Compound; System; Functional; Remark; Segregation energy from the same defect in bulk Al3Sc (negative if bound) [eV]
diffusion of the pair of substitutional S and a vacancy on Al sites along the coincidence interface of Al3Sc(111) with O-terminated α-quartz SiO2(0001); near-coincidence 3:4 cell, rotated through 30°, SiO2 layer under 1.7% and 1.7% in-plane strain; PBEsol; "the same calculation in r2SCAN missed its lab check; an idealized interface; a lower structure may exist"; -3.81